Relaxed structures from a DFT study of these cases:
- MoO2Cl2 adsorbed on a full inhibitor layer of bis(dimethylamino)dimethylsilane (bound by SiMe2(NMe2)2 + H* → SiC4H12N* + C2H7N; 2.0 per nm²) on amorphous MoO3 with 4.1 OH per nm² (a model of molybdenum's native oxide)
- the reaction O-H* + MoO2Cl2 → O-MoO2Cl* + HCl at a full inhibitor layer of bis(dimethylamino)dimethylsilane (bound by SiMe2(NMe2)2 + H* → SiC4H12N* + C2H7N; 2.0 per nm²) on amorphous MoO3 with 4.1 OH per nm² (a model of molybdenum's native oxide)
- the reaction O-[C4H12NSi]* + MoO2Cl2 → O-MoOCl2(O[C4H12NSi])* at a full inhibitor layer of bis(dimethylamino)dimethylsilane (bound by SiMe2(NMe2)2 + H* → SiC4H12N* + C2H7N; 2.0 per nm²) on amorphous MoO3 with 4.1 OH per nm² (a model of molybdenum's native oxide)
- MoO2Cl2 adsorbed on a full inhibitor layer of bis(dimethylamino)dimethylsilane (bound by SiMe2(NMe2)2 + H* → SiC4H12N* + C2H7N; 2.0 per nm²), less one molecule per cell, on amorphous MoO3 with 4.1 OH per nm² (a model of molybdenum's native oxide)
- the reaction O-H* + MoO2Cl2 → O-MoO2Cl* + HCl at a full inhibitor layer of bis(dimethylamino)dimethylsilane (bound by SiMe2(NMe2)2 + H* → SiC4H12N* + C2H7N; 2.0 per nm²), less one molecule per cell, on amorphous MoO3 with 4.1 OH per nm² (a model of molybdenum's native oxide)
- the reaction O-[C4H12NSi]* + MoO2Cl2 → O-MoO2Cl* + [C4H12NSi]Cl at a full inhibitor layer of bis(dimethylamino)dimethylsilane (bound by SiMe2(NMe2)2 + H* → SiC4H12N* + C2H7N; 2.0 per nm²), less one molecule per cell, on amorphous MoO3 with 4.1 OH per nm² (a model of molybdenum's native oxide)

They can include metastable forms and reference structures, such as a clean host or a free molecule. Learned potentials proposed many of the starting structures, and made any amorphous part.

A slab (C12Cl2H39Mo25N3O77Si3), relaxed in r2SCAN+rVV10 with the first 43 atoms held:
161
Lattice="13 0 0 -6.5 11.2583 0 0 0 30" pbc="T T F"
O -2.151 4.494 6
O -0.95 9.185 7.229
O 8.567 1.091 7.396
Mo -2.117 4.834 7.626
O -1.539 6.527 7.747
O 6.435 5.624 7.984
O 9.152 5.327 8.115
O -0.499 4.087 8.322
O 10.257 3.019 8.43
O 5.813 8.746 8.506
O 2.169 2.164 8.592
O 3.189 4.625 8.637
Mo -1.074 8.255 8.609
O 0.763 7.199 8.722
Mo 8.963 1.84 8.828
O 2.924 8.847 8.979
O 7.749 3.328 9.081
Mo 7.602 5.463 9.164
O -2.623 8.65 9.317
O 4.824 2.537 9.488
Mo 2.947 3.269 9.6
O 0.022 9.267 9.84
O 9.829 0.616 9.915
O -0.38 1.605 9.937
O 7.693 7.056 9.885
Mo 1.635 8.255 9.87
Mo -0.291 3.282 9.985
O -5.095 9.765 10.029
O 7.378 1.193 10.089
Mo 6.277 8.704 10.109
O -2.503 11.09 10.23
Mo 6.331 2.698 10.397
O 1.331 3.843 10.587
O 6.424 4.612 10.554
O -1.199 6.78 10.633
O 5.244 7.024 10.683
O 5.21 9.742 10.908
Mo -3.538 9.984 10.949
O 9.081 5.018 10.977
O -1.529 3.874 11.064
O 2.178 7.141 11.236
O 3.85 4.557 11.278
O 2.118 9.838 11.312
O 3.022 2.056 11.462
Mo 9.021 0.257 11.621
O 9.057 2.45 11.703
Mo 4.896 5.766 11.886
O -2.694 8.599 11.975
O 5.979 2.447 12.06
Mo 9.652 4.039 12.292
Mo -1.514 7.226 12.258
O 7.305 8.262 12.304
O -4.08 10.898 12.358
O 10.328 0.213 12.654
O 0.155 7.725 12.778
O 7.532 0.507 12.859
O -2.149 5.742 12.936
Mo 2.708 1.698 13.139
O 0.825 2.035 13.055
O 6.099 5.092 13.065
O 3.914 6.683 13.079
Mo 1.95 7.068 13.206
O 11.044 3.094 13.524
O 4.575 0.761 13.616
O 8.558 4.408 13.596
O 1.495 5.579 13.84
O 3.296 3.075 13.905
Mo 6.29 1.189 13.991
Mo 7.191 8.395 14.033
Mo -0.556 2.306 14.298
O -1.893 7.99 14.424
O 5.84 9.45 14.418
O 2.192 8.195 14.479
O 6.611 2.872 14.654
O 6.973 6.773 14.743
O -4.34 9.006 14.824
O 2.139 0.723 14.899
Mo 6.722 4.769 14.879
H 2.921 9.534 14.896
H -2.254 10.781 14.923
O 11.94 0.823 15.078
O 3.399 10.35 15.22
O 6.582 0.267 15.366
O 0.019 3.324 15.514
O 5.281 4.926 15.705
O -2.463 10.417 15.806
Mo -2.544 8.345 15.977
O 7.96 4.864 16.222
Mo 4.954 10.243 16.185
H 1.879 5.977 16.263
Mo -4.364 11.034 16.422
O -3.419 6.881 16.474
O -6.078 10.531 16.613
H 9.679 2.685 16.706
O 4.878 8.681 16.79
H 1.64 9.558 16.781
H 4.553 2.604 16.881
O -1.088 8.313 17.021
H 8.458 1.463 17.081
H 2.655 7.361 17.063
H -0.089 4.975 17.229
C 2.104 6.437 17.231
O -3.753 9.35 17.408
C 9.175 2.161 17.523
O 2.394 0.91 17.627
H 6.173 2.845 17.561
O 4.469 11.246 17.606
C 5.13 2.653 17.815
H 2.76 5.749 17.773
Mo 8.26 5.949 17.834
H -4.48 8.807 17.789
C 1.305 9.593 17.817
H -0.546 2.504 17.959
N 0.889 6.682 17.992
H 0.783 10.543 17.955
H 8.625 2.894 18.116
O 7.539 7.473 18.067
C 0.095 5.477 18.185
Si 0.158 8.2 18.191
H 5.064 1.662 18.289
H 2.57 3.38 18.276
H 2.183 9.59 18.468
Si 10.42 1.273 18.569
H -0.864 5.711 18.646
N 4.614 3.698 18.673
O 7.012 4.91 18.692
H 4.77 6.953 18.66
H 0.612 4.772 18.843
C -1.021 2.212 18.901
O 9.594 5.725 18.935
C 3.257 3.449 19.126
H -0.299 1.608 19.457
H -1.222 3.115 19.48
H 7.771 1.317 19.646
Si 5.577 4.798 19.565
C 4.841 6.497 19.649
H 3.177 2.505 19.683
H 2.913 4.259 19.774
C -0.778 8.379 19.777
H -1.238 9.37 19.819
N 9.704 0.553 19.934
H -1.579 7.643 19.853
H 3.838 6.478 20.084
H 5.464 7.138 20.277
C 8.333 0.717 20.362
O 9.176 3.667 20.493
H 5.006 10.863 20.457
H 1.333 11.003 20.462
H -0.128 8.259 20.646
C 3.99 10.99 20.835
O -1.563 5.181 20.899
H 3.549 9.99 20.939
Mo 9.773 5.111 21.136
H 6.596 3.258 21.214
H 8.283 1.224 21.334
C 6.003 4.173 21.263
Cl 8.584 7.099 21.288
H 10.55 0.179 21.835
H 5.077 3.944 21.799
H 6.549 4.908 21.858
Cl 9.616 4.688 23.363

A slab (C12Cl2H39Mo25N3O77Si3), relaxed in r2SCAN+rVV10 with the first 43 atoms held:
161
Lattice="13 0 0 -6.5 11.2583 0 0 0 30" pbc="T T F"
O -2.151 4.494 6
O -0.95 9.185 7.229
O 8.567 1.091 7.396
Mo -2.117 4.834 7.626
O -1.539 6.527 7.747
O 6.435 5.624 7.984
O 9.152 5.327 8.115
O -0.499 4.087 8.322
O 10.257 3.019 8.43
O 5.813 8.746 8.506
O 2.169 2.164 8.592
O 3.189 4.625 8.637
Mo -1.074 8.255 8.609
O 0.763 7.199 8.722
Mo 8.963 1.84 8.828
O 2.924 8.847 8.979
O 7.749 3.328 9.081
Mo 7.602 5.463 9.164
O -2.623 8.65 9.317
O 4.824 2.537 9.488
Mo 2.947 3.269 9.6
O 0.022 9.267 9.84
O 9.829 0.616 9.915
O -0.38 1.605 9.937
O 7.693 7.056 9.885
Mo 1.635 8.255 9.87
Mo -0.291 3.282 9.985
O -5.095 9.765 10.029
O 7.378 1.193 10.089
Mo 6.277 8.704 10.109
O -2.503 11.09 10.23
Mo 6.331 2.698 10.397
O 1.331 3.843 10.587
O 6.424 4.612 10.554
O -1.199 6.78 10.633
O 5.244 7.024 10.683
O 5.21 9.742 10.908
Mo -3.538 9.984 10.949
O 9.081 5.018 10.977
O -1.529 3.874 11.064
O 2.178 7.141 11.236
O 3.85 4.557 11.278
O 2.118 9.838 11.312
O 3.051 2.059 11.452
Mo 9.023 0.255 11.617
O 9.065 2.447 11.697
Mo 4.902 5.762 11.887
O -2.702 8.6 11.986
O 5.981 2.441 12.059
Mo 9.655 4.035 12.289
Mo -1.517 7.229 12.257
O 7.232 8.287 12.347
O -4.086 10.91 12.345
O 10.334 0.207 12.642
O 0.15 7.72 12.785
O 7.541 0.502 12.859
O -2.159 5.752 12.939
O 0.885 2.13 13.034
Mo 2.751 1.71 13.133
O 6.094 5.085 13.074
O 3.913 6.675 13.08
Mo 1.952 7.064 13.204
O 11.066 3.118 13.514
O 4.578 0.72 13.593
O 8.558 4.383 13.596
O 3.381 3.071 13.894
O 1.494 5.579 13.85
Mo 6.284 1.165 13.982
Mo 7.167 8.358 14.084
Mo -0.523 2.308 14.251
O -1.9 8.001 14.467
O 2.195 8.204 14.464
O 5.76 9.278 14.589
O 6.589 2.847 14.652
O 7.095 6.702 14.749
O 12.016 0.728 14.833
O -4.375 9.039 14.829
O 2.156 0.746 14.889
Mo 6.744 4.737 14.881
H 2.912 9.539 14.873
H -2.251 10.746 14.951
O 3.368 10.371 15.192
O 6.565 0.24 15.354
O -0.009 3.209 15.582
O 5.308 4.945 15.706
O -2.477 10.402 15.837
Mo -2.571 8.327 16.018
Mo 4.9 10.414 16.182
O 7.985 4.758 16.251
H 2.108 6.036 16.251
Mo -4.379 11.048 16.409
O -3.454 6.862 16.459
H 1.507 9.695 16.579
O -6.109 10.627 16.603
H 4.606 2.556 16.795
H 2.762 7.502 17.013
O -1.149 8.285 17.113
O 4.764 9.03 17.123
H 0.158 4.979 17.162
C 2.255 6.558 17.203
O 10.972 0.462 17.361
O -3.832 9.335 17.401
H 6.204 2.751 17.543
O 2.414 0.903 17.628
C 1.278 9.697 17.641
C 5.144 2.599 17.752
H 2.918 5.937 17.813
Mo 8.228 5.867 17.835
H -4.563 8.793 17.767
N 0.989 6.774 17.881
H 0.752 10.63 17.856
H 2.597 3.466 18.04
O 7.441 7.367 17.989
C 0.229 5.551 18.093
Si 0.227 8.268 18.132
H 5.02 1.62 18.238
H -0.877 3.014 18.241
H 2.217 9.689 18.201
H -0.782 5.772 18.439
N 4.625 3.68 18.565
H 0.362 1.858 18.704
H 9.184 2.493 18.705
O 7.056 4.801 18.759
H 0.698 4.915 18.849
C 3.232 3.499 18.932
O 9.589 5.756 18.923
H 4.858 6.892 18.881
Si 11.061 0.964 18.992
C -0.617 2.254 18.981
H 8.586 0.89 19.127
C 9.366 1.623 19.341
H 3.071 2.562 19.483
H 6.317 9.356 19.45
H 2.891 4.327 19.558
Si 5.605 4.639 19.596
H -5.992 10.984 19.576
C 4.931 6.352 19.827
C -0.463 8.465 19.835
H -1.268 9.203 19.863
H -0.539 2.743 19.955
C 6.275 10.301 20.007
N 4.941 10.882 19.973
H 3.864 9.058 20.052
H -0.843 7.521 20.224
H 3.941 6.339 20.29
H 9.267 1.956 20.375
H 5.594 6.916 20.488
H 0.332 8.798 20.507
C 3.944 10.018 20.579
H 2.965 10.497 20.578
O -1.521 5.295 20.776
Cl -4.017 7.848 20.851
H 6.574 10.095 21.041
H 6.509 2.898 21.093
O 8.908 4.361 21.085
C 5.926 3.812 21.224
Mo -3.106 5.725 21.162
H 4.212 9.804 21.62
H 4.964 3.537 21.668
H 6.457 4.449 21.932
Cl -2.943 6.03 23.411

A slab (C12Cl2H39Mo25N3O77Si3), relaxed in r2SCAN+rVV10 with the first 43 atoms held:
161
Lattice="13 0 0 -6.5 11.2583 0 0 0 30" pbc="T T F"
O -2.151 4.494 6
O -0.95 9.185 7.229
O 8.567 1.091 7.396
Mo -2.117 4.834 7.626
O -1.539 6.527 7.747
O 6.435 5.624 7.984
O 9.152 5.327 8.115
O -0.499 4.087 8.322
O 10.257 3.019 8.43
O 5.813 8.746 8.506
O 2.169 2.164 8.592
O 3.189 4.625 8.637
Mo -1.074 8.255 8.609
O 0.763 7.199 8.722
Mo 8.963 1.84 8.828
O 2.924 8.847 8.979
O 7.749 3.328 9.081
Mo 7.602 5.463 9.164
O -2.623 8.65 9.317
O 4.824 2.537 9.488
Mo 2.947 3.269 9.6
O 0.022 9.267 9.84
O 9.829 0.616 9.915
O -0.38 1.605 9.937
O 7.693 7.056 9.885
Mo 1.635 8.255 9.87
Mo -0.291 3.282 9.985
O -5.095 9.765 10.029
O 7.378 1.193 10.089
Mo 6.277 8.704 10.109
O -2.503 11.09 10.23
Mo 6.331 2.698 10.397
O 1.331 3.843 10.587
O 6.424 4.612 10.554
O -1.199 6.78 10.633
O 5.244 7.024 10.683
O 5.21 9.742 10.908
Mo -3.538 9.984 10.949
O 9.081 5.018 10.977
O -1.529 3.874 11.064
O 2.178 7.141 11.236
O 3.85 4.557 11.278
O 2.118 9.838 11.312
O 3.021 2.055 11.463
Mo 9.026 0.254 11.622
O 9.066 2.447 11.697
Mo 4.899 5.766 11.887
O -2.709 8.588 11.964
O 5.978 2.448 12.06
Mo 9.651 4.039 12.291
Mo -1.514 7.225 12.258
O 7.251 8.265 12.316
O -4.084 10.898 12.358
O 10.321 0.202 12.673
O 7.533 0.516 12.843
O 0.163 7.713 12.768
O -2.153 5.742 12.936
Mo 2.718 1.694 13.14
O 0.834 2.04 13.072
O 6.104 5.102 13.065
O 3.92 6.691 13.079
Mo 1.961 7.086 13.214
O 11.048 3.089 13.518
O 4.572 0.74 13.602
O 8.551 4.392 13.593
O 3.318 3.066 13.905
O 1.52 5.611 13.888
Mo 6.283 1.181 13.977
Mo 7.169 8.392 14.045
Mo -0.554 2.313 14.301
O -1.857 8.027 14.381
O 2.205 8.244 14.461
O 5.805 9.43 14.487
O 6.556 2.863 14.662
O 7.008 6.771 14.754
O -4.346 9.034 14.775
O 2.162 0.736 14.926
Mo 6.715 4.756 14.892
H -2.241 10.771 14.921
H 2.873 9.529 14.983
O 11.945 0.82 15.075
O 6.591 0.245 15.337
O 3.372 10.328 15.342
O 0.002 3.343 15.516
O 5.27 4.982 15.693
O -2.45 10.399 15.801
Mo -2.577 8.31 15.921
O 7.937 4.798 16.225
Mo 4.974 10.273 16.209
O -3.488 6.855 16.283
Mo -4.333 11.027 16.433
O -6.056 10.558 16.627
H 2.035 6.699 16.889
O 4.931 8.753 16.92
H 3.616 3.595 16.99
O -1.189 8.195 17.056
H 5.35 1.909 17.347
H 2.16 8.41 17.306
O -3.758 9.308 17.368
H 9.287 2.454 17.55
O 11.052 0.096 17.622
H 1.061 10.298 17.614
O 2.439 0.881 17.662
H -0.672 2.827 17.727
C 2.078 7.408 17.726
H -4.405 8.714 17.83
Mo 8.504 5.775 17.868
H -0.567 10.805 18.014
C 3.643 3.871 18.051
H 3.479 4.945 18.117
H 0.615 5.232 18.224
H 2.993 7.21 18.293
C 5.295 2.133 18.423
O 7.957 7.325 18.38
C 0.265 10.184 18.353
H 8.47 1.248 18.548
C 9.264 1.996 18.544
H 2.81 3.355 18.544
O -2.972 5.429 18.518
Si -0.339 8.445 18.518
N 4.915 3.513 18.645
N 0.91 7.297 18.584
H 0.315 1.757 18.714
C -0.619 2.322 18.695
Si 10.909 1.223 18.841
O 7.383 4.701 18.848
H 5.082 6.714 18.837
H 4.573 1.437 18.866
H 6.276 1.927 18.853
C 0.697 5.94 19.06
H 9.022 2.772 19.269
H 0.607 10.567 19.318
H 4.547 9.546 19.361
H -0.592 3.084 19.472
Si 5.895 4.51 19.619
H 2.898 10.183 19.552
H 1.536 5.618 19.689
H -0.217 5.874 19.651
C 5.173 6.208 19.801
H -2.089 7.277 19.828
H -2.323 9.026 19.807
C -1.572 8.235 19.88
C 3.873 10.09 20.026
H 6.446 10.817 20.049
N 10.928 0.185 20.336
H 4.19 6.184 20.277
H 5.834 6.816 20.425
C 5.816 11.255 20.831
H -1.086 8.32 20.854
H 3.762 9.532 20.955
O 8.283 0.517 21.131
H -0.262 0.952 21.138
H 6.723 2.698 21.085
C 6.351 3.715 21.229
Cl 10.824 2.911 21.697
H 7.132 4.28 21.743
H 5.796 10.58 21.687
H 5.487 3.655 21.895
Mo 9.573 0.982 22.122
O 3.715 10.894 22.909
Cl 8.5 2.044 23.842

A slab (C12H39Mo24N3O75Si3), relaxed in r2SCAN+rVV10 with the first 43 atoms held:
156
Lattice="13 0 0 -6.5 11.2583 0 0 0 30" pbc="T T F"
O -2.151 4.494 6
O -0.95 9.185 7.229
O 8.567 1.091 7.396
Mo -2.117 4.834 7.626
O -1.539 6.527 7.747
O 6.435 5.624 7.984
O 9.152 5.327 8.115
O -0.499 4.087 8.322
O 10.257 3.019 8.43
O 5.813 8.746 8.506
O 2.169 2.164 8.592
O 3.189 4.625 8.637
Mo -1.074 8.255 8.609
O 0.763 7.199 8.722
Mo 8.963 1.84 8.828
O 2.924 8.847 8.979
O 7.749 3.328 9.081
Mo 7.602 5.463 9.164
O -2.623 8.65 9.317
O 4.824 2.537 9.488
Mo 2.947 3.269 9.6
O 0.022 9.267 9.84
O 9.829 0.616 9.915
O -0.38 1.605 9.937
O 7.693 7.056 9.885
Mo 1.635 8.255 9.87
Mo -0.291 3.282 9.985
O -5.095 9.765 10.029
O 7.378 1.193 10.089
Mo 6.277 8.704 10.109
O -2.503 11.09 10.23
Mo 6.331 2.698 10.397
O 1.331 3.843 10.587
O 6.424 4.612 10.554
O -1.199 6.78 10.633
O 5.244 7.024 10.683
O 5.21 9.742 10.908
Mo -3.538 9.984 10.949
O 9.081 5.018 10.977
O -1.529 3.874 11.064
O 2.178 7.141 11.236
O 3.85 4.557 11.278
O 2.118 9.838 11.312
O 3.033 2.057 11.46
Mo 9.032 0.252 11.621
O 9.077 2.442 11.699
Mo 4.902 5.763 11.887
O -2.722 8.581 11.959
O 5.981 2.445 12.06
Mo 9.655 4.037 12.289
Mo -1.517 7.226 12.256
O 7.189 8.292 12.359
O -4.082 10.905 12.355
O 10.321 0.191 12.677
O 7.539 0.512 12.838
O 0.158 7.709 12.773
O -2.154 5.744 12.937
Mo 2.74 1.702 13.141
O 0.868 2.097 13.077
O 6.1 5.093 13.071
O 3.918 6.685 13.079
Mo 1.961 7.084 13.212
O 11.068 3.111 13.524
O 4.583 0.722 13.597
O 8.554 4.383 13.59
O 3.375 3.062 13.901
O 1.519 5.612 13.895
Mo 6.291 1.168 13.974
Mo 7.135 8.383 14.093
Mo -0.538 2.312 14.295
O -1.883 8.039 14.367
O 2.204 8.249 14.45
O 5.755 9.346 14.617
O 6.566 2.85 14.657
O 7.037 6.739 14.766
O -4.378 9.046 14.807
O 2.182 0.751 14.923
O 11.976 0.756 14.939
Mo 6.719 4.744 14.896
H -2.239 10.756 14.915
H 2.871 9.525 15.005
O 6.599 0.223 15.329
O 3.336 10.326 15.398
O -0.019 3.258 15.591
O 5.273 4.957 15.7
O -2.448 10.389 15.797
Mo -2.579 8.312 15.917
O 7.944 4.771 16.23
O -3.465 6.839 16.278
Mo 4.932 10.407 16.265
Mo -4.325 11.041 16.431
O -6.058 10.66 16.647
H 2.394 6.452 16.69
H 5.299 1.993 16.878
O -1.162 8.199 17.015
H 3.56 3.59 17.063
H 2.455 8.14 17.209
O 4.926 8.999 17.185
H 1.177 10.069 17.236
O -3.771 9.298 17.372
O 11.034 0.421 17.503
H 0.743 4.965 17.608
C 2.307 7.119 17.556
O 2.517 0.874 17.663
H -4.407 8.711 17.84
C 5.564 2.109 17.935
Mo 8.647 5.675 17.854
H 6.644 1.968 18.023
C 3.785 3.745 18.125
H 3.126 6.886 18.247
N 1.019 6.97 18.209
C 0.753 9.88 18.224
Si -0.095 8.239 18.341
H -0.764 3.02 18.368
N 5.173 3.424 18.398
H 3.588 4.788 18.354
O -2.786 5.346 18.406
H 0.04 10.682 18.427
H 5.053 1.303 18.48
C 0.682 5.588 18.508
O 8.087 7.176 18.472
H 0.54 1.855 18.563
H 3.093 3.118 18.701
O 7.641 4.492 18.862
H -0.333 5.512 18.896
C -0.393 2.212 19.003
H 5.275 6.516 19.027
H 1.557 9.936 18.963
Si 11.308 0.902 19.112
H 9.445 2.488 19.162
H 1.368 5.171 19.255
H 6.706 9.377 19.367
H 8.847 0.856 19.45
Si 6.13 4.252 19.544
H -5.657 11.021 19.573
C 9.662 1.547 19.674
H -1.75 7.129 19.805
C -1.213 8.078 19.809
H -1.957 8.879 19.788
C 5.409 5.917 19.93
H -0.175 2.625 19.99
H 4.292 8.948 19.975
C 6.653 10.284 19.984
N 5.3 10.815 20.039
H 4.443 5.836 20.436
H 6.086 6.468 20.587
C 4.357 9.856 20.588
H 9.663 1.747 20.748
H -0.651 8.156 20.742
H 3.361 10.294 20.662
H 6.901 2.27 20.791
H 6.997 10.022 20.992
C 6.486 3.243 21.064
H 5.572 3.067 21.636
H 4.666 9.558 21.597
H 7.208 3.739 21.718

A slab (C12H39Mo24N3O75Si3), relaxed in r2SCAN+rVV10 with the first 43 atoms held:
156
Lattice="13 0 0 -6.5 11.2583 0 0 0 30" pbc="T T F"
O -2.151 4.494 6
O -0.95 9.185 7.229
O 8.567 1.091 7.396
Mo -2.117 4.834 7.626
O -1.539 6.527 7.747
O 6.435 5.624 7.984
O 9.152 5.327 8.115
O -0.499 4.087 8.322
O 10.257 3.019 8.43
O 5.813 8.746 8.506
O 2.169 2.164 8.592
O 3.189 4.625 8.637
Mo -1.074 8.255 8.609
O 0.763 7.199 8.722
Mo 8.963 1.84 8.828
O 2.924 8.847 8.979
O 7.749 3.328 9.081
Mo 7.602 5.463 9.164
O -2.623 8.65 9.317
O 4.824 2.537 9.488
Mo 2.947 3.269 9.6
O 0.022 9.267 9.84
O 9.829 0.616 9.915
O -0.38 1.605 9.937
O 7.693 7.056 9.885
Mo 1.635 8.255 9.87
Mo -0.291 3.282 9.985
O -5.095 9.765 10.029
O 7.378 1.193 10.089
Mo 6.277 8.704 10.109
O -2.503 11.09 10.23
Mo 6.331 2.698 10.397
O 1.331 3.843 10.587
O 6.424 4.612 10.554
O -1.199 6.78 10.633
O 5.244 7.024 10.683
O 5.21 9.742 10.908
Mo -3.538 9.984 10.949
O 9.081 5.018 10.977
O -1.529 3.874 11.064
O 2.178 7.141 11.236
O 3.85 4.557 11.278
O 2.118 9.838 11.312
O 3.011 2.057 11.474
Mo 9.02 0.258 11.621
O 9.059 2.448 11.697
Mo 4.895 5.767 11.886
O -2.696 8.597 11.971
O 5.976 2.446 12.058
Mo 9.653 4.038 12.29
Mo -1.513 7.225 12.258
O 7.311 8.257 12.296
O -4.082 10.896 12.359
O 10.325 0.213 12.658
O 0.159 7.722 12.772
O 7.532 0.512 12.859
O -2.149 5.741 12.936
Mo 2.706 1.691 13.15
O 0.821 2.024 13.099
O 6.097 5.1 13.065
O 3.913 6.687 13.079
Mo 1.951 7.065 13.206
O 11.04 3.084 13.529
O 4.574 0.755 13.617
O 8.555 4.404 13.588
O 1.496 5.57 13.825
O 3.296 3.064 13.92
Mo 6.286 1.195 13.989
Mo 7.198 8.402 14.023
Mo -0.567 2.312 14.33
O -1.869 8.007 14.408
O 5.858 9.479 14.4
O 2.189 8.186 14.488
O 6.591 2.88 14.647
O 6.964 6.789 14.746
O -4.328 9.012 14.805
O 2.153 0.703 14.921
Mo 6.719 4.778 14.888
H 2.923 9.521 14.898
H -2.233 10.766 14.939
O 11.927 0.843 15.141
O 3.414 10.331 15.225
O 6.585 0.279 15.367
O -0.01 3.36 15.531
O 5.287 4.938 15.732
O -2.442 10.396 15.82
Mo -2.536 8.319 15.964
O 7.965 4.847 16.194
Mo 4.97 10.206 16.183
H 1.576 5.774 16.301
O -3.444 6.866 16.383
Mo -4.352 11.003 16.431
H 9.741 2.569 16.454
O 6.928 10.502 16.619
O 4.903 8.627 16.742
H 8.509 1.354 16.821
H 1.647 9.339 16.764
H 4.557 2.684 16.944
H 2.513 7.142 16.945
O -1.101 8.204 17.037
C 1.951 6.249 17.214
C 9.194 2.082 17.266
O -3.735 9.313 17.399
H 6.245 2.772 17.483
O 2.401 0.872 17.645
O 4.462 11.154 17.649
H -0.277 4.846 17.683
H 2.645 5.546 17.688
C 5.227 2.551 17.808
H 8.597 2.842 17.772
H -4.413 8.74 17.837
C 1.292 9.455 17.789
H 0.776 10.416 17.84
H -0.536 2.433 17.942
Mo 8.411 5.847 17.865
H 5.179 1.491 18.096
N 0.868 6.566 18.138
Si 0.127 8.092 18.224
H 4.802 6.636 18.316
O 7.813 7.387 18.33
Si 10.36 1.26 18.442
C 0.148 5.37 18.547
H 2.159 9.488 18.453
H 2.759 3.222 18.672
O 7.18 4.752 18.723
O -3.161 5.505 18.704
C -1.116 2.226 18.845
N 4.851 3.408 18.908
H 0.83 4.676 19.051
H -0.664 5.613 19.231
H 7.631 1.476 19.339
H -1.39 3.18 19.301
C 3.533 3.131 19.443
C 4.899 6.361 19.368
H -0.467 1.687 19.54
Si 5.738 4.716 19.562
N 9.529 0.713 19.829
H 3.468 2.111 19.844
H 3.892 6.34 19.797
C -0.811 8.334 19.804
H -1.283 9.319 19.797
H 5.461 7.152 19.869
H -1.605 7.593 19.918
C 8.119 0.879 20.108
H 1.104 11.169 20.165
H 3.29 3.828 20.251
H 4.765 11.045 20.567
H -0.155 8.274 20.674
C 3.711 11.166 20.822
H 3.27 10.162 20.89
H 7.973 1.385 21.072
C 6.172 4.433 21.351
H 6.771 3.528 21.466
H 10.152 0.367 21.817
H 6.738 5.275 21.757
H 5.271 4.317 21.959
